DFT results

Task: estimate the HSE06 hybrid DFT result for the (010) facet of InTl₄I₅ (Immm, #71) (3.4 Å thick film).
Answer: calculated smallest direct gap 3.229 eV

Q: What does DFT (PBEsol) give for Mg₈O₂AsS₅ (P1, #1) (short dopant–dopant distance)?
A: The calculated largest energy gap near the Fermi level is 1.323 eV and the calculated energy separation between the highest filled and lowest empty states is 1.323 eV.

Q: What does r2SCAN+rVV10 give for InNi₂PdSb (P3m1, #156)?
A: The enthalpy of formation is -0.25 eV per atom.

Q: What does HSE06 hybrid DFT give for a slab cut parallel to the (110) plane of Cr₃V₅ (approximately 8 Å thick)?
A: The work function Φ is 4.93 eV.

Q: What does rev-vdW-DF2 give for ZrHf₃S₅Te₃ (P3m1, #156)?
A: The density of states N(E) averaged over approximately E_F ± 0.4 eV is 0.230 states/eV per atom.

Task: estimate the r2SCAN meta-GGA result for the neutral point defect v_Ga (site 1 of 4) in Ga₄In₃Sb₇ (P1, #1) (periodic cell with 28 atoms).
Answer: calculated energy separation between the highest filled and lowest empty states 0.000 eV

When bulk Ba (bcc, Im-3m) is measured, the band gap is 0 eV (a metal, no gap).
Task: estimate the DFT (PBEsol) result for the (0001) facet of hexagonal close-packed barium (3.6 Å thick film).
Answer: calculated band gap 0.00 eV

Q: What does revTPSS give for ordered Ta₀.₇₅Nb₀.₂₅Ru₃ (Im3̄m, #229) (remark: doubtful: it includes the strain energy of another functional's geometry)?
A: The E_mix (ref. NbRu₃ and TaRu₃, both Pm3̄m) is -0.596 meV per atom.

Task: estimate the DFT-LDA result for the (112̄0) facet of LuNaSe₂ (R3̄m, #166) (4.0 Å thick film) (remark: doubtful: it includes the strain energy of another functional's geometry).
Answer: surface energy 0.66 J m-2

Q: What does HISS give for the (110) facet of PdZrHfMg (P4mm, #99) (9.2 Å thick film)?
A: The work function Φ is 3.88 eV.

Task: estimate the DFT (PBEsol) result for the neutral point defect Nᵢ in YTe₂ (P4/nmm, #129) (24-atom cell, Y-rich growth conditions) (remark: doubtful).
Answer: E_f 3.39 eV

Task: estimate the r2SCAN meta-GGA result for the (100) facet of aluminum arsenate (P2₁, #4) (8.9 Å thick film).
Answer: mean nearest-neighbor separation 1.690 Å, distance between the top and bottom atomic planes of the slab 7.968 Å and shortest nearest-neighbor distance 1.661 Å

Q: What does DFT (PBEsol) give for a (110) film of MnFe2PdNi2 (about 7 Å thick)?
A: The total magnetic moment per atom is 1.86 Bohr magnetons per atom.

Q: What does WC give for the neutral point defect v_Sr (next to 6 Te) in Sr₄SbTe₃ (Pm3̄m, #221) (32-atom simulation cell, with respect to the elemental phases)?
A: The E_f is 6.05 eV.

Task: estimate the r2SCAN+D3(BJ) result for the point defect Pt_Ta (site 1 of 3) in tantalum diselenide (P6̄m2, #187) (1 out of 16) (remark: doubtful: the cells may differ in a second way, such as a distortion that only some of them made, so their differences needn't come from the stated change).
Answer: substitution energy E_sub 1.93 eV

Q: What does MACE-MPA-0 (machine-learned potential) give for the neutral point defect Caᵢ in PtRuCaSi₂ (I4̄m2, #119) (25-atom simulation cell, with respect to the elemental phases)?
A: The E_f is 4.52 eV.

Q: What does DFT (PBEsol) give for O substituting for N (next to 1 Hf and 5 Zr) in HfZr3N2 (Amm2) (1 in 8)?
A: The density of states N(E) averaged over approximately E_F ± 0.4 eV is 0.485 states/eV per atom.

Task: estimate the r2SCAN meta-GGA result for the (101̄0) facet of Ni₃Ta₂Ge (P6₃/mmc, #194) (8.4 Å thick film).
Answer: mean nearest-neighbor separation 2.459 Å, distance between the top and bottom atomic planes of the slab 6.962 Å and shortest nearest-neighbor distance 2.283 Å

Task: estimate the optB86b-vdW result for a neutral La vacancy in Mg3La3AuIn2 (P31m) (27-atom cell).
Answer: density of states N(E) averaged over approximately E_F ± 0.4 eV 0.900 states/eV per atom

Task: estimate the HSE06 hybrid DFT result for the point defect Se_S (next to 3 Ba, 2 Ca and 1 Sr) in CaSrBa₂S₄ (P2/m, #10) (6.25% Se substitution).
Answer: calculated largest energy gap near the Fermi level 3.082 eV and calculated energy separation between the highest filled and lowest empty states 3.082 eV

Q: What does r2SCAN meta-GGA give for the (010) surface of Sc6NiGa5 (Cmmm) (13.9 Å film)?
A: The density of states N(E) averaged over approximately E_F ± 0.2 eV is 0.557 states/eV per atom.

Task: estimate the PET-OMat-S (machine-learned potential) result for the (100) facet of Nb₄TaSi₃ (I4/mcm, #140) (10.0 Å thick film).
Answer: surface energy 2.42 J m-2

Q: What does r2SCAN meta-GGA give for the point defect Ru_In (site 1 of 4) in ordered InP₀.₈₇₅As₀.₁₂₅ (Pmmm, #47) (1 out of 16)?
A: The substitution energy E_sub is 0.32 eV.

Q: What does DFT (PBEsol) give for the (001) facet of MnCu₄Te₄ (I4̄2m, #121) (11.8 Å thick film)?
A: The mean nearest-neighbor separation is 2.497 Å, the distance between the top and bottom atomic planes of the slab is 10.91 Å and the shortest nearest-neighbor distance is 2.432 Å.